Calculated properties

Co3Pt3Cu (space group Cm), +6.75% shear strain between [001] and [010] | DFT-PBEsol | mean NN distance 2.507 Å | shortest bond length from Cu to its first coordination sphere 2.513 Å | longest Cu–neighbour distance in the first coordination sphere 2.738 Å
ScRh4In3 (space group R-3m), applied [1-100]–[0001] shear of +2.25% | DFT-r2SCAN | mean NN distance 2.749 Å | shortest bond length from In to its first coordination sphere 2.737 Å | longest In–neighbour distance in the first coordination sphere 2.812 Å
SbS3 (space group P-1), keeping the VS3 lattice | r2SCAN+D3(BJ) | mean NN distance 2.121 Å | average distance from the Sb site to its 8 nearest neighbors 2.785 Å
GeSi4C (space group Imm2), +2.4% uniaxial strain along [010], other dimensions held | DFT-r2SCAN | mean NN distance 2.088 Å | shortest bond length from Si to its first coordination sphere 1.914 Å | longest Si–neighbour distance in the first coordination sphere 2.429 Å
Ti2CrRuN4 (space group P3m1), on the lattice of Mo2CrRuN4 | DFT-r2SCAN | mean NN distance 2.071 Å | average distance from the Ti site to its 6 nearest neighbors 2.159 Å
Cu2Te (space group Cmcm), +2% (010) biaxial strain, out-of-plane dimension fixed | r2SCAN+D3(BJ) | mean NN distance 2.509 Å | shortest bond length from Te to its first coordination sphere 2.547 Å | longest Te–neighbour distance in the first coordination sphere 2.550 Å
GaS (space group R-3m), +2% (10-10) biaxial strain, out-of-plane dimension fixed | HSE06+D3 | mean NN distance 2.333 Å | shortest bond length from Ga to its first coordination sphere 2.333 Å | longest Ga–neighbour distance in the first coordination sphere 2.455 Å
ScSb2O4Cl (space group P4/mmm), keeping the LuSb2O4Cl lattice | DFT-r2SCAN | mean NN distance 2.314 Å | average distance from the Sc site to its 8 nearest neighbors 2.276 Å
Pd2AuMg (space group P42/mmc), uniaxially strained by +1.5% along [110], zero transverse strain | DFT-r2SCAN | mean NN distance 2.726 Å | shortest bond length from Pd to its first coordination sphere 2.689 Å | longest Pd–neighbour distance in the first coordination sphere 3.363 Å
GaSb (space group P2/m), keeping the GaBi lattice | DFT-PBEsol | mean NN distance 3.272 Å | average distance from the Sb site to its 12 nearest neighbors 3.290 Å
ordered GaSb0.5P0.5As (space group Imm2), keeping the Ga2AlPAs2 lattice | DFT-r2SCAN | mean NN distance 2.339 Å | average distance from the Sb site to its 4 nearest neighbors 2.657 Å
Hg3AsCl2Br (space group Pm) | DFT-PBEsol (remark: doubtful) | mean NN distance 2.559 Å
Ca2W2N5 (space group C2/m), applied [010]–[001] shear of +3% | DFT-r2SCAN | mean NN distance 1.972 Å | shortest bond length from W to its first coordination sphere 1.778 Å | longest W–neighbour distance in the first coordination sphere 2.133 Å
MoReS4, 2D form, strained +3% along both in-plane axes | DFT-r2SCAN | mean NN distance 2.394 Å | vertical height h between the lowest and highest atoms 3.043 Å | shortest bond length from S to its first coordination sphere 2.384 Å | longest S–neighbour distance in the first coordination sphere 2.465 Å
Ta3Nb2CrC6 (space group P3m1), uniaxially strained by -4.5% along [1-100], zero transverse strain | DFT-PBEsol | mean NN distance 2.116 Å | shortest bond length from C to its first coordination sphere 2.022 Å | longest C–neighbour distance in the first coordination sphere 2.217 Å
ordered In0.5Ga0.5N (space group R3m), applied [11-20]–[1-100] shear of +3.6% | DFT-r2SCAN | mean NN distance 1.991 Å | shortest bond length from Ga to its first coordination sphere 1.923 Å | longest Ga–neighbour distance in the first coordination sphere 2.051 Å